Computed values

[GGA-PBE] Bi2STe2, 2D slab: ionization potential = 4.69 eV